Q: What does r²SCAN give for orthorhombic CaSi2CN2 (No. 36)?
A: The calculated min. direct gap is 2.63 eV.